DFT results

Compound & Symmetry & Theory & Result \\
\hline
KNiFe(PO$_4$)$_2$ & P2$_1$/c, no. 14 & r²SCAN+U & electron DOS effective mass 14 m_0; electron effective density of states (Nc) at 300 K 1.3e+21 cm^-3; ΔE to next CB (same spin) 0.00 eV; energy offset to the CBM of the other spin channel 1.50 eV; hole effective mass 7.0 m_0; density-of-states mass m$_d$* for holes 4.5 m_0 \\
C$_{14}$H$_{20}$N$_2$O$_{10}$ & P$\bar{1}$, no. 2 & r²SCAN+rVV10 & electron DOS effective mass 9.5 m_0; electron effective density of states (Nc) at 300 K 7.3e+20 cm^-3; gap to the next-higher conduction band 0.15 eV; hole effective mass 9.0 m_0; density-of-states mass m$_d$* for holes 8.8 m_0; effective density of states in the valence band at 300 K 6.5e+20 cm^-3 \\
Ba$_4$SnSb$_4$ & P4$_2$/nmc, no. 137 & r²SCAN+rVV10 & electron DOS effective mass 0.79 m_0; electron effective density of states (Nc) at 300 K 1.8e+19 cm^-3; gap to the next-higher conduction band 0.41 eV; hole effective mass 0.64 m_0; density-of-states mass m$_d$* for holes 1.3 m_0; effective density of states in the valence band at 300 K 3.7e+19 cm^-3 \\
AuV$_2$O$_6$ & C2/c, no. 15 & r²SCAN+U & electron DOS effective mass 4.4 m_0; electron effective density of states (Nc) at 300 K 2.3e+20 cm^-3; ΔE to next CB (same spin) 0.00 eV; hole effective mass 1.3 m_0; density-of-states mass m$_d$* for holes 2.1 m_0; effective density of states in the valence band at 300 K 7.5e+19 cm^-3 \\